Within r2SCAN, GaAu3Ca2Ge4 in P-4m2 is found to have a real part of the relative permittivity at 633 nm of 1.0 and an imaginary permittivity ε″ at 633 nm of 22.

CeNi5Si2 in Immm was studied in r2SCAN, where its ρ × λ (worst axis) equals 21.6 ×10⁻¹⁶ Ω m².

IrCo5 in Cmmm was studied in r2SCAN, where its magnetization M equals 1.76 μ_B/atom.

Within r2SCAN, Co2In2Ga in Immm is found to have a σ_abs/V for a small spherical nanoparticle in water at λ = 400–700 nm of 14 μm²/μm³ and a σ_abs/V for a small spherical nanoparticle in water at λ = 700–1350 nm of 6.0 μm²/μm³.

GaFe8Ti2Mg in R3m was studied in r2SCAN, where its average QTAIM atomic volume of Mg equals 5.4 Å^3, its average QTAIM atomic volume of Ti equals 11.0 Å^3, its average QTAIM atomic volume of Fe equals 14.3 Å^3 and its average QTAIM atomic volume of Ga equals 15.1 Å^3.

Ni6La12Sb in Im-3 was studied in r2SCAN, where its nearest-neighbour Ni–Ni distance equals 2.55 Å, its La–Ni nearest-neighbor distance equals 2.76 Å and its La–Sb nearest-neighbor distance equals 3.71 Å.

Within HSE06, Nb2TaSc3C6 in C2/m is found to have a computed E_gap with SO coupling of 0.00 eV.

BiNa2Fr in Pmmn was studied in r2SCAN+rVV10, where its electron effective mass equals 0.07 m0.

Sr2Ag3Zn4Ga in P-4m2 was studied in r2SCAN, where its λ_dip (reflectance) equals 720 nm and its minimum reflectance of the dip equals 72 %.

Within r2SCAN, IrMo3V4 in P4/mmm is found to have a R at λ = 450 nm of 58 %, a R at λ = 550 nm of 59 %, a R at λ = 633 nm of 61 % and a R at λ = 650 nm of 62 %.

Within r2SCAN+U, Li2CrVP4O14 in P1 is found to have an opposite-spin valence band edge below the VBM of 1.54 eV and a width of the fully spin-polarized energy window above the CBM of 1.28 eV.

Al12Mg16La in I-43m was studied in r2SCAN, where its Vzz at the La nucleus equals 0.00 ×10²¹ V/m², its Vzz at the Al nucleus equals -1.22 ×10²¹ V/m², its asymmetry parameter of the electric field gradient at Al equals 0.25, its size of the Al NMR quadrupolar coupling CQ equals 4.34 MHz and its Al NQR frequency ν_NQR (highest line) equals 1.29 MHz.